compound  system  functional  remark  stable charge with the Fermi level at the VBM of amorphous In2O3 [e]  stable charge with the Fermi level at the CBM of amorphous In2O3 [e]
substitutional In on an Hf site near the amorphous HfO2/amorphous In2O3 interface  at a depth of 0.4 Å in amorphous HfO2 from interface 1, 6-fold coordinated by O  TASK  one site in one model; shallow levels aren't counted  1  -1